First-principles data

(010)-oriented Cs₂BeO₂ surface (C2/m), slab thickness = 11.7 Å | PBEsol | calculated smallest direct gap 2.175 eV
(11-20)-oriented In₂Ga₂N₃As surface (R3m), slab thickness = 5.3 Å | rev-vdW-DF2 | calculated smallest direct gap 0.390 eV
K₂CdCl₄ (C2/m) | r²SCAN+D3(BJ) (remark: doubtful: it relaxed to a cell whose proportions differ from the given one's by over 8%) | calculated smallest direct gap 4.550 eV
ordered W₀.₂Mo₀.₈S₂ (Cm), ultrathin sheet, 2-layer | HSE06+D3(BJ) | calculated smallest direct gap 2.112 eV | hole mass (harmonic mean over directions) 0.919 m_e; vs expt.: W0.2Mo0.8S2 (alloy, P63/mmc): optical gap 1.82 eV (monolayer, PL emission energy, photoluminescence)
Ga3NPSb (Cm), (010) surface, 3.7 Å film | HISS | calculated smallest direct gap 2.935 eV
(010)-oriented Pb₃Sn₂S₂Te₃ surface (Cm), slab thickness = 4.4 Å | r2SCAN | calculated smallest direct gap 1.446 eV
(010)-oriented KAsF₆ surface (C2/m), slab thickness = 3.8 Å | HISS | calculated smallest direct gap 9.846 eV
BaAg2SnS2Se2 (C2), (100) surface, 12.3 Å film | r²SCAN+SOC | calculated smallest direct gap 1.154 eV